AlN4ScY2 in I4/mmm was studied in r2SCAN meta-GGA, where its formation energy equals -1.6 eV per atom.
Within r2SCAN meta-GGA, a sheet of SnPtS2Se2 in Pm (1 layer) (remark: doubtful: it includes the strain energy of another functional's geometry) is found to have a formation energy of -0.5 eV per atom.
Hf4N7Ti3 in R-3m was studied in RPBE (remark: doubtful: it includes the strain energy of another functional's geometry), where its formation energy equals -1.7 eV per atom.
Within DFT (PBEsol), AlBGa2P4 in Pm is found to have a formation energy of -0.3 eV per atom.
Within PET-OMAD-S+D3(BJ) (machine-learned potential), zinc-blende InSb in F-43m is found to have a formation energy of 0.0 eV per atom. In the lab, it shows a formation enthalpy of -30.5 kJ/mol (298.15 K).
Within rev-vdW-DF2, a two-dimensional structure of MoSeTe in Cm (layer count 1) is found to have a formation energy of -0.4 eV per atom.
A sheet of TaSe2 in P63/mmc (1 layer) was studied in PBE+D3(BJ), where its formation energy equals -0.7 eV per atom.
Ge3NiPt3Si in Pm was studied in WC (remark: doubtful: it includes the strain energy of another functional's geometry), where its formation energy equals -0.5 eV per atom.
A two-dimensional structure of AuI4Li in P21/c (layer count 1) was studied in r²SCAN+D3(BJ) (remark: doubtful: it includes the strain energy of another functional's geometry), where its formation energy equals -0.7 eV per atom.
Within r2SCAN meta-GGA, AlAsGaSb in P3m1 (remark: doubtful: it includes the strain energy of another functional's geometry) is found to have a formation energy of -0.4 eV per atom.
C2WZr in P-6m2 was studied in DFT (PBE) (remark: doubtful: it includes the strain energy of another functional's geometry), where its formation energy equals -0.1 eV per atom.
Within DFT (PBEsol), AgH4Li3Pd2 in Amm2 (remark: doubtful: it includes the strain energy of another functional's geometry) is found to have a formation energy of -0.3 eV per atom.